Calculated properties

Task: estimate the r2SCAN result for the point defect Cdᵢ in SrGd₂O₄ (Pnma, orthorhombic) (remark: with the framework broken).
Answer: E_bind (single Cd interstitial) -5.48 eV

Task: estimate the r2SCAN result for arsenopyrite-type FeSbS.
Answer: ΔE_f -0.25 eV atom⁻¹

Q: What does HSE06 give for FeAl15Ge16O48 (P312)?
A: The calculated bandgap is 3.79 eV.

Task: estimate the HSE06 result for Pt₁₅VSe₁₆ (Fmm2, orthorhombic).
Answer: calculated bandgap 0.82 eV

Task: estimate the r2SCAN result for the point defect Siᵢ in Zr₃O (R3̄c, rhombohedral).
Answer: E_bind (single Si interstitial) -1.21 eV, lattice volume expansion due to a single silicon interstitial 18.6 Å³ and ΔM_tot of the cell on adding one Si atom 0.00 μ_B

Q: What does r2SCAN give for Ca₂Pt₇AlAs₃ (I4̄m2, tetragonal)?
A: The magnetization M is 0.00 μB/atom.

Task: estimate the r2SCAN result for CsTaWO₆ (011) (Imma, orthorhombic) (remark: may be polar).
Answer: surface formation energy 0.98 J m⁻²

Task: estimate the r2SCAN+D4 result for Y3C (P-3m1).
Answer: ΔE_f -0.28 eV atom⁻¹

Task: estimate the r2SCAN+rVV10 result for Cs₂HfI₆ (Fm3̄m, cubic).
Answer: bulk elastic modulus 14 GPa

Task: estimate the r2SCAN+rVV10 result for Y₂Cd (I4/mmm, tetragonal).
Answer: bulk elastic modulus 53 GPa

Task: estimate the r2SCAN result for Bi₃₁MnO₃₂Se₁₆ (102) (P4mm, tetragonal).
Answer: surface formation energy 0.49 J m⁻²

Task: estimate the r2SCAN+rVV10 result for FeNb₄V₃Se₂₀ (101̄) (Pm, monoclinic).
Answer: surface formation energy 0.21 J m⁻²

Q: What does HSE06 give for Y₂(CN₂)NBr (Cmmm, orthorhombic)?
A: The calculated smallest valence-to-conduction band separation at the same k-point is 3.62 eV and the calculated E_g^SOC is 2.89 eV.

Q: What does r2SCAN give for Fe2Al (P-3m1)?
A: The bulk elastic modulus is 155 GPa.

Task: estimate the r2SCAN result for the (001) surface of AlZr6N4 (Cmcm).
Answer: surface formation energy 1.93 J m⁻²

Task: estimate the r2SCAN result for Pt₃Cd₂Ge (R3̄m, rhombohedral).
Answer: rigidity modulus 51 GPa and Young's modulus 140 GPa

Task: estimate the r2SCAN+D4 result for Tm₃N₂ (R3̄m, rhombohedral).
Answer: ΔE_f -1.70 eV atom⁻¹

Task: estimate the r2SCAN+rVV10 result for PbCd₂Cl₆ (P3̄1m, trigonal).
Answer: atomic volume 26.9 Å3/atom

Q: What does PBEsol give for TbDy₂Pd (Pnma, orthorhombic)?
A: The bulk elastic modulus is 57 GPa.

Q: What does r2SCAN give for NdMg₃ (Fm3̄m, cubic)?
A: The theoretical density is 3.57 g/cc, the energy above the lowest-energy combination of other phases is -34 meV per atom and the total density of states (TDOS) at E_F is 0.45 per eV per atom.

Q: What does r2SCAN give for SrCa₃O₄ (100) (I4/mmm, tetragonal)?
A: The ionization potential is 3.95 eV.

Q: What does r2SCAN+rVV10, without spin-orbit coupling, averaged at 300 K, over all directions give for Sm₂(CN₂)₃ (C2/m, monoclinic)?
A: The avg. m_h* is 1.92 m0.

Q: What does r2SCAN+rVV10 give for In₂₄VSi₁₁S₃₆ (P1, triclinic) (remark: the magnetic order is undecided)?
A: The magnetization M is 0.01 μB/atom.

Task: estimate the the study of doping limits (r2SCAN, against HSE06's band edges) result for Ga2Al2GeO8 (C2/m).
Answer: E_CBM − E_pin for n-type doping 1.16 eV and p-type Fermi-level pinning energy above the valence-band maximum 1.82 eV